First-principles data

formula  symmetry  case  theory  ΔV on adding one Li atom [Å³]  net spin moment change of the simulation cell after inserting one lithium atom [μB]
ordered Mg$_{0.5}$Cd$_{0.5}$O  R$\bar{3}$m, rhombohedral  interstitial Li atom (Li$_\text{i}$)  DFT (r2SCAN)  13.1  0.00
ordered Hg$_{0.75}$Cd$_{0.25}$Te  P$\bar{4}$3m, cubic  interstitial Li atom (Li$_\text{i}$)  r²SCAN+rVV10  18.7  0.00
ordered ZnTe$_{0.8}$Se$_{0.2}$  P3m1, trigonal  interstitial Li atom (Li$_\text{i}$)  DFT (r2SCAN)  18.2  0.00
ZnBeGe$_{2}$N$_{4}$  I$\bar{4}$, tetragonal  interstitial Li atom (Li$_\text{i}$)  DFT (r2SCAN)  10.7  0.00
Sr$_{4}$Ti$_{3}$O$_{10}$  I4/mmm, tetragonal  interstitial Li atom (Li$_\text{i}$)  DFT (r2SCAN)  8.4  0.00
LiTaO$_{2}$  P6$_{3}$/mmc, hexagonal  native Li interstitial (Li$_\text{i}$)  DFT (r2SCAN)  7.3  0.00
Ba$_{2}$Zn$_{2}$P$_{3}$  C2/m, monoclinic  interstitial Li atom (Li$_\text{i}$)  r²SCAN+rVV10  2.3  0.00
ordered Cd$_{0.8}$Zn$_{0.2}$O  R3m, rhombohedral  interstitial Li atom (Li$_\text{i}$)  DFT (r2SCAN)  4.2  0.00